Computed values

| Crystal | System | Functional | Remark | Result |
|---|---|---|---|---|
| H at the (112̄3)[11̄00] symmetric tilt boundary in hexagonal close-packed Ru | interstitial, 3.63 solute atoms/nm² | LAK + Landauer transport | the same calculation in r2SCAN missed its lab check on pure metals' clean boundaries; the solute changed the boundary's structure; may not be converged | specific resistance added to the clean boundary's -0.053 fΩ m²; specific resistance 0.604 fΩ m²; mean electron reflection probability 51.3 %; Landauer conductance per area 0.8502 ×10¹⁵ S/m² |
| clean Ir(111) surface | Hf atom (bonded to 3 N and 5 C) of intact adsorbed HfCp(NMe2)3, adsorbed at a surface density of 0.98 × 10¹⁴ per cm² | PBEsol ΔSCF on r2SCAN+rVV10 geometries | not checked against measurements; less sure for a transition metal in a compound | core-level Hf 4f7/2 binding-energy shift (relative to Hf bonded to 3 N and 5 C in gaseous HfCp(NMe2)3, after adding the adsorbate-free surface's work function) 1.18 eV |